r²SCAN run on Hf2SnO6 (hafnium tin oxide) (Pnnm) finished: magnetic moment = 0.0 μB per atom
r²SCAN run on Ba2LuUO6 (Fm-3m) finished: ρ = 8.00 g cm⁻³, energy relative to competing phases = -82 meV atom⁻¹, E_coh = 6.66 eV/atom